Simulation summary

CaLaAl3O7 (P21) by r2SCAN -> NN Al–O separation 1.73 Å, NN Ca–O separation 2.38 Å, NN La–O separation 2.46 Å
KSbS2 (#15) by r2SCAN+rVV10 -> NN Sb–S separation 2.44 Å, NN K–S separation 3.17 Å
AgHg2InSe4 (#8) by r2SCAN+rVV10 -> NN In–Se separation 2.55 Å, NN Ag–Se separation 2.59 Å, NN Hg–Se separation 2.60 Å
PbSb2Te4 (#166) by r2SCAN+rVV10 -> NN Sb–Te separation 3.01 Å, NN Pb–Te separation 3.21 Å
RbSn2Cl5 (#140) by r2SCAN+rVV10 -> NN Sn–Cl separation 2.59 Å, NN Rb–Cl separation 3.40 Å
K2Sb4S7 (#15) by r2SCAN+rVV10 -> NN Sb–S separation 2.43 Å, NN K–S separation 3.17 Å
AsSeS (#4) by r2SCAN+rVV10 -> NN As–S separation 2.26 Å, minimum Se–Se interatomic distance 2.33 Å
copper sesquioxide (#43) by r2SCAN -> NN Cu–O separation 1.79 Å
MoPd4 (#87) by r2SCAN -> minimum Pd–Pd interatomic distance 2.72 Å, NN Mo–Pd separation 2.73 Å
CaMn2F6 (#136) by r2SCAN+U -> NN Mn–F separation 2.12 Å, NN Ca–F separation 2.22 Å
Ca2Ir3O8 (#166) by r2SCAN -> NN Ir–O separation 2.00 Å, NN Ca–O separation 2.31 Å
chromium monoarsenide (#194) by r2SCAN -> NN Cr–As separation 2.56 Å